Computed values

Task: estimate the RPBE result for a single Ru adatom on the Co(0001) surface alloy with 25 at.% Cu in the outermost layer (remark: the added element's arrangement is assumed).
Answer: nearest-neighbor Co distance at the saddle point of the minimum-barrier hop 2.27 angstrom, adatom height at the transition state of the easiest hop, relative to the clean surface's outermost atom 1.70 angstrom, Bader charge at the transition state of the lowest-barrier hop -0.07 e and absolute value of the Hirshfeld-projected spin moment on the adatom, easiest-hop TS 2.20 μ_B